rev-vdW-DF2//r²SCAN+rVV10 run on anatase TiO2(101) following replacement of oxygen by bromine on the bare surface, 3.4 O/nm² removed and 2 Br added per O, 1.16 nm² cell finished: vacuum level offset between the modified and unmodified surfaces (modified minus unmodified), referenced to the bulk-like region of the slab = 0.90 eV
HSE06//r²SCAN+rVV10 run on N/Ge(100), coverage 12.5 N nm⁻², adsorbed on the clean p(2×2) buckled-dimer reconstruction, 1.28 nm² cell (remark: a rebuilt layer, which a real surface needn't reach; r2SCAN+rVV10 missed its lab check on level shifts) finished: vacuum level offset between the modified and unmodified surfaces (modified minus unmodified), referenced to the bulk-like region of the slab = 0.18 eV
RPBE//r²SCAN+rVV10 run on hydroxylated bixbyite In2O3(111), with 3.4 bridging OH per nm², after replacing 1.1 OH per nm² by Cl, 1.78 nm² cell finished: vacuum level offset between the modified and unmodified surfaces (modified minus unmodified), referenced to the bulk-like region of the slab = 0.69 eV
rev-vdW-DF2//r²SCAN+rVV10 run on Si0.5Ge0.5(100), with OH on each dimer's Si and H on its Ge, on alternate sides of the row, after replacing 3.3 OH per nm² by F, 1.23 nm² cell (remark: one random arrangement of the alloy; r2SCAN+rVV10 missed its lab check on level shifts) finished: vacuum level offset between the modified and unmodified surfaces (modified minus unmodified), referenced to the bulk-like region of the slab = 0.99 eV
rev-vdW-DF2//r²SCAN+rVV10 run on a rearranged form of bare β-Si3N4(0001), after replacing 2 N by 3 O at 2.7 places per nm², 1.50 nm² cell (remark: a rebuilt layer, which a real surface needn't reach) finished: vacuum level offset between the modified and unmodified surfaces (modified minus unmodified), referenced to the bulk-like region of the slab = 0.21 eV
rev-vdW-DF2//r²SCAN+rVV10 run on hydroxylated α-Al2O3(0001) (15.3 nm⁻² bridging OH) with 1.5 nm⁻² adsorbed HF, 1.37 nm² cell (remark: a rebuilt layer, which a real surface needn't reach) finished: vacuum level offset between the modified and unmodified surfaces (modified minus unmodified), referenced to the bulk-like region of the slab = 0.32 eV
r²SCAN+rVV10 run on AlN(0001), with NH2 on three in four of the top Al atoms and NH3 on the rest, after adsorbing 6.0 HF per nm², 1.00 nm² cell (remark: the polar slab has an unscreened field) finished: vacuum level offset between the modified and unmodified surfaces (modified minus unmodified), referenced to the bulk-like region of the slab = 0.21 eV
RPBE//r²SCAN+rVV10 run on a rearranged form of bare β-Ga2O3(010), after replacing 10.2 O per nm² by 2 F each, 1.37 nm² cell (remark: a rebuilt layer, which a real surface needn't reach) finished: vacuum level offset between the modified and unmodified surfaces (modified minus unmodified), referenced to the bulk-like region of the slab = 0.82 eV
HSE06//r²SCAN+rVV10 run on initially bare Si(100), with buckled dimers (p(2×2)), after adsorbing 1.7 HBr per nm², 1.18 nm² cell (remark: r2SCAN+rVV10 missed its lab check on level shifts) finished: vacuum level offset between the modified and unmodified surfaces (modified minus unmodified), referenced to the bulk-like region of the slab = 0.15 eV
r²SCAN+rVV10 run on diamond (100) surface, initially bare with (2×1) symmetric dimers, with 2.0 × 10¹⁴ H atoms/cm² adsorbed, 1.01 nm² cell (remark: r2SCAN+rVV10's magnetism here may be an artefact; this method missed its lab check on level shifts) finished: vacuum level offset between the modified and unmodified surfaces (modified minus unmodified), referenced to the bulk-like region of the slab = -0.37 eV
RPBE//r²SCAN+rVV10 run on rearranged OH-bearing amorphous InGaZnO4 surface at an adsorbed HF coverage of 3.4 nm⁻², 1.16 nm² cell (remark: a rebuilt layer, which a real surface needn't reach; one patch of a glass that a learned potential made) finished: vacuum level offset between the modified and unmodified surfaces (modified minus unmodified), referenced to the bulk-like region of the slab = 0.57 eV
rev-vdW-DF2//r²SCAN+rVV10 run on a rearranged form of amorphous SiO2 with OH, after replacing 2.8 OH per nm² by Cl, 1.45 nm² cell (remark: a rebuilt layer, which a real surface needn't reach; one patch of a glass that a learned potential made) finished: vacuum level offset between the modified and unmodified surfaces (modified minus unmodified), referenced to the bulk-like region of the slab = 0.74 eV